Computed values

## pristine Ir(111), surface Ir atom (bonded to 9 Ir, and to N and Ti of the adsorbate; 0.2 Å above the adsorbate-free surface's top heavy atom) beside the adsorbed product of the step Ti(NMe2)3* → Ti(NMe2)2* + NMe2* (earlier: Ti(NMe2)4 dissociates at its bond to NMe2), coverage 0.98 per nm²
PBEsol ΔSCF on r2SCAN+rVV10 geometries results
remark: its lab check passed, but had no case like this; the product may have lower forms
binding energy of the Ir 4f7/2 photoemission line (zero at the Fermi level, calibrated using one measured line): 60.72 eV
iridium 4f7/2 core-electron binding energy shift (ΔCEBE) from the same level in the substrate: -0.09 eV